Computed values

diamond (C), -0.5% uniaxial strain along [110] | GGA-PBEsol | ε_s: 6; vs experiment: unstrained C (diamond, Fd-3m): static permittivity 5.58 (300 K, 0-3 kHz)
zinc blende CdS (No. 216), at 6 GPa | GGA-PBEsol (remark: doubtful) | ε_s: 9; vs experiment: CdS (P63mc) at ambient pressure: static permittivity 9.5 (single crystal, surface-wave substrate)